First-principles data

According to DFT-r2SCAN, LuNbO6Pb2 in R3, rhombohedral has a net spin moment of 0.00 Bohr magnetons per atom.
According to r2SCAN+rVV10, HgS4Y2(311) surface in Fd-3m, cubic has a surface formation energy of 0.77 J/m^2.
At the PBEsol level, Si: silicon with 1 Pt and 3 H added, in charge state +1, structure 42484d shows an energy change from the start of -0.96 eV.
According to r2SCAN+rVV10, half-Heusler HfPtGe in F-43m has a computed band gap of 1.29 eV.